Simulation summary

compound & symmetry & functional & result \\
\hline
Ni3Si & Fm-3m & r²SCAN & minimum Ni–Ni interatomic distance 2.39 angstrom; Ni–Si nearest-neighbor distance 2.39 angstrom \\
Sc$_3$Au$_4$In & P4/mmm & r²SCAN & Sc–Au nearest-neighbor distance 2.89 angstrom; Au–In nearest-neighbor distance 2.97 angstrom \\
RbAgS & P6$_3$/mmc & r2SCAN+rVV10 & Ag–S nearest-neighbor distance 2.52 angstrom; Rb–Ag nearest-neighbor distance 3.47 angstrom \\
AgRuSbO$_6$ & C2/c & r²SCAN & Ru–O nearest-neighbor distance 1.91 angstrom; Sb–O nearest-neighbor distance 1.99 angstrom; Ag–O nearest-neighbor distance 2.18 angstrom \\
KZnSbS$_3$ & P2$_1$/m & r2SCAN+rVV10 & Zn–S nearest-neighbor distance 2.34 angstrom; Sb–S nearest-neighbor distance 2.44 angstrom; K–S nearest-neighbor distance 3.18 angstrom \\
Hf4FeN2 & Cmcm & r²SCAN & Hf–N nearest-neighbor distance 2.22 angstrom; Hf–Fe nearest-neighbor distance 2.53 angstrom \\
Sc$_5$AgIn$_4$ & P4/mmm & r²SCAN & Sc–Ag nearest-neighbor distance 2.94 angstrom; Sc–In nearest-neighbor distance 3.10 angstrom \\
Ti$_4$VFe$_5$ & P4/mmm & r²SCAN & V–Fe nearest-neighbor distance 2.54 angstrom; Ti–Fe nearest-neighbor distance 2.57 angstrom \\
RbBeSnBr$_5$ & C2/c & r2SCAN+rVV10 & Be–Br nearest-neighbor distance 2.20 angstrom; Sn–Br nearest-neighbor distance 2.82 angstrom; Rb–Br nearest-neighbor distance 3.26 angstrom \\
Y$_2$InGe$_2$ & Cmmm & r²SCAN & minimum Ge–Ge interatomic distance 2.53 angstrom; In–Ge nearest-neighbor distance 2.86 angstrom; Y–Ge nearest-neighbor distance 2.95 angstrom \\
Sc5AuAl4 & P4/mmm & r²SCAN & Sc–Au nearest-neighbor distance 2.91 angstrom; Sc–Al nearest-neighbor distance 2.92 angstrom \\
La2PdPtZn & P21/m & r²SCAN & Pt–Zn nearest-neighbor distance 2.61 angstrom; Pd–Zn nearest-neighbor distance 2.76 angstrom; La–Pt nearest-neighbor distance 2.94 angstrom \\
Na3Mn2USe6 & C2/m & r²SCAN & Mn–Se nearest-neighbor distance 2.74 angstrom; U–Se nearest-neighbor distance 2.77 angstrom; Na–Se nearest-neighbor distance 2.97 angstrom \\
BaLu$_2$Si$_3$O$_{10}$ & P2$_1$/m & r²SCAN & Si–O nearest-neighbor distance 1.60 angstrom; Lu–O nearest-neighbor distance 2.16 angstrom; Ba–O nearest-neighbor distance 2.70 angstrom \\
Rb$_2$SrCd$_2$Te$_4$ & C2/m & r2SCAN+rVV10 & Cd–Te nearest-neighbor distance 2.76 angstrom; Sr–Te nearest-neighbor distance 3.28 angstrom; Rb–Te nearest-neighbor distance 3.74 angstrom \\
La$_2$FeGa$_6$ & Fm$\bar{3}$m & r²SCAN & Fe–Ga nearest-neighbor distance 2.54 angstrom; La–Ga nearest-neighbor distance 3.19 angstrom \\
Sc$_3$Pt$_4$Sn$_4$ & Immm & r²SCAN & Pt–Sn nearest-neighbor distance 2.62 angstrom; Sc–Sn nearest-neighbor distance 3.03 angstrom \\
NiCuSn$_2$ & P2$_1$/m & r²SCAN & Ni–Cu nearest-neighbor distance 2.51 angstrom; Cu–Sn nearest-neighbor distance 2.67 angstrom; Ni–Sn nearest-neighbor distance 2.67 angstrom \\
C$_{18}$H$_{13}$NO & C2/c & r2SCAN+rVV10 & C–H nearest-neighbor distance 1.08 angstrom; C–O nearest-neighbor distance 1.37 angstrom; minimum C–C interatomic distance 1.38 angstrom; C–N nearest-neighbor distance 1.40 angstrom \\
YPd$_2$Ga & Pnma & r²SCAN & Pd–Ga nearest-neighbor distance 2.53 angstrom; Y–Ga nearest-neighbor distance 2.98 angstrom \\
Rb$_2$KPdO$_2$ & Pnnm & r2SCAN+rVV10 & Pd–O nearest-neighbor distance 1.95 angstrom; Rb–O nearest-neighbor distance 2.72 angstrom; K–O nearest-neighbor distance 2.81 angstrom \\
K$_3$AmO$_4$ & P2/c & r²SCAN & Am–O nearest-neighbor distance 2.06 angstrom; K–O nearest-neighbor distance 2.59 angstrom \\
RbLaZnSe3 & Cmcm & r2SCAN+rVV10 & Zn–Se nearest-neighbor distance 2.43 angstrom; La–Se nearest-neighbor distance 2.99 angstrom; Rb–Se nearest-neighbor distance 3.46 angstrom \\
Ca$_3$In$_4$Ge$_2$ & P$\bar{6}$2m & r²SCAN & In–Ge nearest-neighbor distance 2.84 angstrom; minimum In–In interatomic distance 3.02 angstrom; Ca–In nearest-neighbor distance 3.18 angstrom \\